| Crystal | System | Theory | Remark | Result |
|---|---|---|---|---|
| HCOOH* → HCO* + OH* on CO/Ru(0001) (CO precoverage = 5.9 nm⁻²) | in-plane cell area 1.02 nm² | optB88-vdW//rev-vdW-DF2 | not checked against measurements; an adsorbed state may be short-lived | reaction energy relative to isolated adsorbed species, without coadsorbate interactions -0.35 eV |
| *CH₂C + *O → *CHC + *OH on Rh(100) | - | RPBE//rev-vdW-DF2 | not checked against measurements | reaction energy relative to isolated adsorbed species, without coadsorbate interactions -0.21 eV |
| (100) facet of LiF | ligand transfer F* + Hacac → acac* + HF, which hands acac to a top Li atom (originally bonded to 5 F), surface area of 1.18 nm² per cell | ωB97M-V//r2SCAN+rVV10 | not checked against measurements; other bonds change too | energy of the adsorbed product state with respect to the separated reactants 1.30 eV |
| otherwise bare GaAs(110) | reaction C(CH3)3* → H* + CH2C(CH3)2(g) (β-hydride elimination; the group's β H atom goes to the Ga atom that bore the alkyl) at two bonded surface atoms (Ga-C(CH3)3 and bare As), A = 1.35 nm² per surface cell | r2SCAN+rVV10 | not checked against measurements; the surface rearranged as it relaxed | reaction energy including product desorption 1.12 eV; reaction energy to the adsorbed products, before desorption 0.77 eV; desorption energy E_des (gaseous product) 0.35 eV |
| Si(100)-(2×1), with one Cl on each dimer atom | etch step ClF(g) → Cl (on the site's neighbour Si and a further Si) + F (on the site's own Si), with the surface's Si-Si parted, and Si-Cl formed (the first reaction of ClF near the Si-Si dimer bond of (*Si)2(*SiCl)SiCl), 1.18 nm² cell | r2SCAN+rVV10 | not checked against measurements; a ligand bridges two atoms, which the equation doesn't show | reaction energy ΔEr (product relative to isolated reactants) -2.81 eV |
| otherwise H-terminated Ge(001)-(2×1) | reaction SiH2Cl2(g) → SiH2Cl* + Cl* (dissociative adsorption; SiH2Cl goes to the Ge atom and Cl to the B atom) at the two atoms of one dimer (bare Ge and bare B), A = 2.56 nm² per surface cell | rev-vdW-DF2//r2SCAN+rVV10 | not checked against measurements; its electronic state is in doubt | ΔE_rxn from the separated reactants to the product -1.29 eV |
| SiH₄* dissociation into SiH₃* and H* on Si-terminated NiSi₂(111) with 7.8 preadsorbed Cl atoms per nm² | in-plane cell area 1.15 nm² | RPBE//rev-vdW-DF2 | not checked against measurements; the surface itself rearranges; the layer rearranges into a higher form than its reference, and a lower one may exist | reaction energy relative to isolated adsorbed species, without coadsorbate interactions 1.97 eV |
| H-terminated 4H-SiC(0001) (one H per surface Si atom) | etch step (*C)3Si• + CCl4(g) → (*C)3SiCl + CCl3(g) (the dangling bond taking Cl from CCl4), simulation cell of 0.98 nm² | r2SCAN+rVV10 | not checked against measurements; on the hexagonally stacked one of this polytype's two terraces | E(separated products) − E(separated reactants) -2.04 eV; energy change on forming the adsorbed products from the separated reactants -2.31 eV; desorption energy E_des of the volatile product 0.27 eV |
| AlH₃Cl* → AlH₃* + Cl*, Al/Cu-terminated θ-CuAl₂(101) | - | rev-vdW-DF2 | this method puts whole depositions too far uphill | reaction energy relative to isolated adsorbed species, without coadsorbate interactions -0.19 eV |
| OH-covered wurtzite ZnO(0001) with 5.6 bridging OH groups per nm² | reaction O-H* + O-Zn(OH)* → (O)2Zn* + H2O (condensation; following O-H* + ZnMe2 → O-ZnMe* + CH4 and then O-ZnMe* + H2O → O-Zn(OH)* + CH4; the grafted Zn is bonded to one O and one OH of the surface), A = 1.08 nm² per surface cell | ωB97M-V//r2SCAN+rVV10 | not checked against measurements; the polar slab has an unscreened field | ΔE_rxn (separated products, best site found) 1.92 eV |
| CCCHCO* → CHCC* + CO* on Ir(100) | - | optB88-vdW//rev-vdW-DF2 | not checked against measurements | reaction energy relative to isolated adsorbed species, without coadsorbate interactions -0.39 eV |
| SiICH₃(ads) → CH₃(ads) + SiI(ads) on mixed-terminated (Si/Ti) Ti₅Si₃(0001) | - | r2SCAN+rVV10//rev-vdW-DF2 | not checked against measurements; run without spin, with rev-vdW-DF2's change with spin added; the program warned about an electronic state | reaction energy relative to isolated adsorbed species, without coadsorbate interactions -0.28 eV |
| reaction NiCp(NO)* + O* → Ni(NO)* + cyclo[CH(O)CHCHCHCH]* on Ni(111) | - | rev-vdW-DF2 | this method puts whole depositions too far uphill; a ligand is bound by another atom than usual | reaction energy relative to isolated adsorbed species, without coadsorbate interactions 0.96 eV |
| dissociation of adsorbed CH₃CHCHC into adsorbed CH₃CCHC and H on the Al/Ru-terminated RuAl(110) surface | - | rev-vdW-DF2 | not checked against measurements | reaction energy relative to isolated adsorbed species, without coadsorbate interactions 0.05 eV |
| H-covered Ge(111) | reaction CH3(g) + H* → CH4(g) (abstraction by a radical) at a surface Ge atom, 1.25 nm² cell | rev-vdW-DF2//r2SCAN+rVV10 | not checked against measurements; its electronic state is in doubt | pre-desorption reaction energy, from separated reactants to adsorbed products -1.82 eV; desorption energy E_des (gaseous product) 0.09 eV |
| the reaction SiH2Cl2* → SiH2Cl* + Cl* on Si-terminated NbSi2(10-12) precovered with 9.1 Cl per nm² | 1.53 nm² cell | r2SCAN+rVV10//rev-vdW-DF2 | not checked against measurements; the surface itself rearranges; the layer rearranges into a lower form than its reference; an adsorbed state may be short-lived; it may split as it lands; the layer rearranges into a higher form than its reference, and a lower one may exist; the layer has a lower arrangement that the search missed; the search may have missed a lower arrangement of the layer; may include a further rebuilding of the surface | reaction energy relative to isolated adsorbed species, without coadsorbate interactions 0.01 eV |
| a-InGaZnO₄ surface, OH coverage 6.9 nm⁻² | etch step *Zn + *OH + HF(g) + NH3(g) → *Zn-F + H2O(g) + NH3(g) (HF turning OH into H2O, with NH3 as the proton's relay, with its F going to Zn), surface area of 1.16 nm² per cell | HSE06-D3(BJ)//r2SCAN+rVV10 | not checked against measurements; one patch of a glass that a learned potential made; the product is barely a minimum; the surface is metastable, as it has a lower form | energy of the adsorbed product state with respect to the separated reactants -1.70 eV |
| reaction CO* → C* + O* on Si-terminated HfSi(210) (axes b < c < a) | - | rev-vdW-DF2 | not checked against measurements; the surface itself rearranges | reaction energy relative to isolated adsorbed species, without coadsorbate interactions -1.02 eV |
| bare Cu(111) | reaction SiH3* → SiH2* + H* (further dissociation; following SiH4 → SiH3* + H*; the grafted Si is bonded to three Cu of the surface), 0.88 nm² cell | r2SCAN+rVV10 | not checked against measurements | energy change of the reaction 0.13 eV; E_rxn to the product, at the best site located -0.01 eV |
| SiH₃N(CH₃)₂* → N(CH₃)₂* + SiH₃* on MnP-type RhSi(011) (axes b < a < c), Si termination, 12.6 Si per nm² precoverage | in-plane cell area 1.58 nm² | rev-vdW-DF2 | not checked against measurements; the search may have missed a lower arrangement of the layer | reaction energy relative to isolated adsorbed species, without coadsorbate interactions -0.56 eV |
| (0001) surface of β-Si₃N₄ covered by 6.0 NH₂ and 6.0 NH per nm² | reaction N-SiH2(NEt2)* + NH2 → N-SiH2(NH2)* + NEt2 (ligand's substitution by a radical; following N-H* + SiH2(NEt2)2 → N-SiH2(NEt2)* + HNEt2; the grafted Si is bonded to one NH of the surface), A = 1.50 nm² per surface cell | r2SCAN+rVV10 | not checked against measurements | energy of reaction between isolated reactants and isolated products -0.56 eV; pre-desorption reaction energy, from separated reactants to adsorbed products -0.86 eV; desorption energy E_des (gaseous product) 0.30 eV |
| SiHC(CH₃)(NCH₃)₂(ads) → SiC(CH₃)(NCH₃)₂(ads) + H(ads) on the Co(0001) surface | - | RPBE//rev-vdW-DF2 | not checked against measurements | reaction energy relative to isolated adsorbed species, without coadsorbate interactions -0.78 eV |
| (110)-oriented rutile SnO₂ with a bare surface | ligand transfer O* + NbCl5 → O-NbCl4* + Cl*, which hands Cl to a top Sn atom (originally bonded to 5 O), surface area of 1.29 nm² per cell | r2SCAN+rVV10 | not checked against measurements; sensitive to the slab's thickness | ΔE from the separated reactants to the product -3.03 eV |
| InF3(01-12) | ligand transfer F* + SiCl4 → Cl* + SiFCl3, which hands Cl to a top In atom (originally bonded to 6 F; already with 2 Cl in place of as many F), 1.17 nm² cell | ωB97M-V//r2SCAN+rVV10 | not checked against measurements; other bonds change too | E_rxn, isolated reactants to isolated products -0.21 eV; energy of the adsorbed product state with respect to the separated reactants -1.00 eV; desorption energy of the product molecule 0.79 eV |
| a-SiO₂ slab with a surface OH concentration of 4.1 per nm² | reaction O-H* + Zr(NMe2)4 → O-Zr(NMe2)3* + HNMe2 (first ligand exchange), in-plane supercell area of 1.45 nm² | RPBE//r2SCAN+rVV10 | not checked against measurements; one patch of a glass that a learned potential made; other bonds change too | E(separated products) − E(separated reactants) -0.30 eV; pre-desorption reaction energy E_rxn (vs. separated reactants) -0.40 eV; desorption energy of the gaseous byproduct 0.10 eV |
| H-covered Si(111) | reaction Cl(g) + H* → HCl(g) (abstraction by a radical) at a surface Si atom, 1.15 nm² cell | HSE06-D3(BJ)//r2SCAN+rVV10 with a ωB97M-V cluster correction | not checked against measurements; other bonds change too | E(separated products) − E(separated reactants) -1.00 eV; pre-desorption reaction energy E_rxn (vs. separated reactants) -1.14 eV; desorption energy of the gaseous byproduct 0.14 eV |
| Cl-covered Ge(001)-2×1 | reaction Sn (second layer) + Ge (top layer) → Sn (top layer) + Ge (second layer) (direct exchange between the top two layers; the two bonded atoms swap places directly, with no adatom or vacancy to help), 2.56 nm² cell | RPBE//r2SCAN+rVV10 | not checked against measurements | energy change of the reaction -0.25 eV |
| surface reaction Si₂H₆* → SiH₃SiH₂* + H* on NiSi (111), Ni/Si-terminated, carrying 1.9 EtCp per nm² beforehand | in-plane cell area 1.54 nm² | RPBE//rev-vdW-DF2 | not checked against measurements | reaction energy relative to isolated adsorbed species, without coadsorbate interactions -1.22 eV |
| BPSG (Si₂₈B₆P₄O₇₅ model, Si:B:P = 14:3:2) | reaction P-O + H2S → P-SH + H-O of one molecule with one P-O bond, for cleavage of an individual 1.58 Å P–O bond chosen for a low-lying transition state, target P bearing 4 O, departing O shared by 1 P and 1 Si, bridging angle 131° | rev-vdW-DF2 on r2SCAN+rVV10 geometries | the same calculation in r2SCAN+rVV10 missed its lab check on reaction energies; the glass is a bond-switching model | E(product) − E(empty glass) − E(free molecule) 0.15 eV |
| a-Ta₂O₅ | reaction Ta-O + HBr → Ta-Br + H-O of one molecule with one Ta-O bond, one scissile bond of 1.89 Å selected for a low-lying transition state, with 5 O around the target Ta and 2 Ta around the leaving O, whose other bond is at 160° to it | r2SCAN+rVV10 | this method missed its lab check on reaction energies; a learned potential made the glass; the search is unsure in glasses with a metal; the molecule splits at another bond first; the attacked bond doesn't fully break | E(product) − E(empty glass) − E(free molecule) 0.16 eV |
| silicon (amorphous, hydrogenated, 10 at.% H, cell formula H₁₂Si₁₀₈) | reaction Si-H + NH3 → Si-NH2 + H2 of one molecule with one Si-H bond, at one representative 1.5 Å bond, attacked Si with bond lengths Si–H 1.50 Å and Si–Si 2.30, 2.32 and 2.32 Å, leaving H bonded to 1 Si | r2SCAN on r2SCAN+rVV10 geometries | the same calculation in r2SCAN+rVV10 missed its lab check on reaction energies; a learned potential made the glass; some cells of the glass have a lower form | ΔE_rxn (vs. free molecule + empty glass, by-product removed to the gas phase, negative = favourable) -0.13 eV |
| the reaction ZrBr* → Zr* + Br* on Si-terminated ZrSi2(021) (axes c < a < b) | - | RPBE//rev-vdW-DF2 | this method puts whole depositions too far uphill | reaction energy relative to isolated adsorbed species, without coadsorbate interactions 0.82 eV |